Al2NP [P3m1], neutral N vacancy defect (Vac_N) (site 1 of 2), 32-site supercell | PBE0-1/3 (remark: doubtful) | net spin moment of the cell: 0.500 μB | largest spin moment on one atom: 0.043 μB
CsRbTlBi, thin (010)-oriented layer, approximately 9 Å thick, indexed in the ordered unit cell, with K on the outermost Rb sites | DFT (r2SCAN) (remark: doubtful: the gap is so narrow that the bands may be crossed or inverted) | theoretical smallest direct gap: 0.395 eV
Ag2In [Pnma] | DFT (PBEsol) | energy of formation: -0.05 eV per atom
Al5P4Sb [R3m], As replacing P (As_P) (site 1 of 4), substitution level 1/12 | DFT (r2SCAN) | theoretical widest gap near the Fermi level: 0.320 eV | theoretical gap between filled and empty levels: 0.320 eV
CoPdNi [C2/m], (001) surface, 10.1 Å film | r2SCAN+rVV10 | net moment: 1.03 μB per atom
Mg3Pb5S7Se [Cm], Te substituting for S (site 7 of 7), 1 in 21 | DFT (r2SCAN) | lattice constant a: 6.981 Å | lattice constant b: 4.031 Å | lattice constant c: 27.21 Å | mean distance from the doped site to its 6 nearest neighbours: 3.109 Å | change in volume per atom: 1.300 %
HgSbTeI (010) surface [Cm], 6.4 Å thick film | hybrid DFT (HSE06) | mean distance to the nearest neighbour: 2.755 Å | distance between the film's outermost nuclei: 4.775 Å | shortest distance between two atoms: 2.699 Å
CsPbInCl6 [P312], Sn replacing In (Sn_In), with 25% tin | r2SCANh | theoretical widest gap near the Fermi level: 1.832 eV | theoretical gap between filled and empty levels: 1.094 eV | net spin moment of the cell: 1 μB | largest spin moment on one atom: 0.341 μB
γ-TiAl, Ta replacing Ti (Ta_Ti), substitution level 1/16 | DFT (r2SCAN) | lattice constant a: 2.814 Å | lattice constant c: 4.060 Å | mean distance from the doped site to its 12 nearest neighbours: 2.835 Å | change in volume per atom: 0.141 %
Cs2AgCl7 [I4/mmm] | hybrid DFT (HSE06) | theoretical smallest direct gap: 1.946 eV
Nb2CSSe [P3m1], two-dimensional structure, 1-layer | DFT (LDA) | density of states within about 0.2 eV of the Fermi level: 0.240 states/eV per atom
Nb3Mo5CN7 [Pm], neutral Nb vacancy (site 1 of 3), 32-atom cell | r2SCAN+D3(BJ)-ATM | density of states within about 0.4 eV of the Fermi level: 0.298 states/eV per atom
ScCuB (100) surface [Cmcm], 5.1 Å thick film | DFT (PBEsol) | surface energy: 2.40 J/m²
HfFe4Ge2 (100) surface [P42/mnm], 3.5 Å thick film | DFT (PBEsol) | surface energy: 2.24 J/m²
V2MoMn, thin (110)-oriented layer, about 8 Å thick, with hafnium in place of the outermost manganese | HSEsol | theoretical band gap: 0.00 eV
SrZn3Ga9 [P-1], neutral native Sr interstitial (Sr_i), 26-atom supercell, referenced to the pure elements | DFT (r2SCAN) (remark: doubtful: it includes the strain energy of another functional's geometry) | defect formation energy: -0.08 eV